r²SCAN gives rhombohedral Sr2Al3Si (space group R-3m, No. 166) a DOS at E_F of 0.42 per eV per atom.

r²SCAN predicts that Ag2IrO5 (space group C2/c) has a DOS at E_F of 0.41 per eV per atom.

r²SCAN+U gives tetragonal BaPrMn2O6 (space group P4/mmm, No. 123) a DOS at E_F of 0.094 per eV per atom.

r²SCAN predicts that CaRh3As2 (space group C2/m) has a DOS at E_F of 0.38 per eV per atom.

r²SCAN gives monoclinic Ca2MoN3 (space group C2/c, No. 15) a DOS at E_F of 0.24 per eV per atom.

r²SCAN predicts that orthorhombic Sr2RhAu (space group Amm2, No. 38) has a DOS at E_F of 0.26 per eV per atom.

r²SCAN predicts that monoclinic Ba2Ga2Al3 (space group C2/m, No. 12) has a DOS at E_F of 0.40 per eV per atom.

r²SCAN gives Cr2Te3 (space group P-31c) a DOS at E_F of 0.23 per eV per atom.

r²SCAN predicts that orthorhombic Sc2CoRhGa4 (space group Amm2, No. 38) has a DOS at E_F of 0.56 per eV per atom.

r²SCAN gives orthorhombic Zr2AuB2 (space group Cmmm, No. 65) a DOS at E_F of 0.48 per eV per atom.

r²SCAN gives monoclinic Sc6C2NS2 (space group C2/m, No. 12) a DOS at E_F of 0.27 per eV per atom.

r²SCAN+U+rVV10 predicts that rhombohedral NiTeF2 (space group R-3m, No. 166) has a DOS at E_F of 0.23 per eV per atom.